DFT results

Compound	Space group	Theory	Result
rhombohedral Ca3NaN	R3m, No. 160	r²SCAN	density 1.75 g/cm³; cohesive energy 2.92 eV/atom
tetragonal Hf3Ge2	P4/mbm, No. 127	r²SCAN	density 12.09 g/cm³; energy above competing phases -26 meV/atom; cohesive energy 6.18 eV/atom; states at Fermi level 0.60 per eV per atom
monoclinic TiTe3	P2_1/m, No. 11	r²SCAN+rVV10	density 6.56 g/cm³; energy above competing phases 40 meV/atom; cohesive energy 3.69 eV/atom; states at Fermi level 0.34 per eV per atom
tetragonal CuLaPO	P4/nmm, No. 129	r²SCAN	density 6.06 g/cm³; energy above competing phases 30 meV/atom; cohesive energy 5.47 eV/atom; states at Fermi level 0.36 per eV per atom
TaIr	Pmma	r²SCAN	density 19.43 g/cm³; cohesive energy 8.15 eV/atom; states at Fermi level 0.80 per eV per atom
ZrPtSi	Pnma	PBEsol	density 10.84 g/cm³; states at Fermi level 0.11 per eV per atom
rhombohedral LaRbO2	R-3m, No. 166	r²SCAN	density 5.38 g/cm³; energy above competing phases -102 meV/atom; cohesive energy 5.42 eV/atom
rhombohedral Tl2Ge2Te3	R-3m, No. 166	r²SCAN+rVV10	density 7.50 g/cm³; energy above competing phases 83 meV/atom; cohesive energy 3.03 eV/atom; states at Fermi level 0.04 per eV per atom